Computed values

Calculations on the C–O complex (C_B–O_N) in h-BN (P6_3/mmc) (at the measured lattice, charge 0, Cs symmetry, atom: the defect's O, with 2 B as neighbours) with r2SCAN meta-GGA yield a B-O-B angle of 122 deg.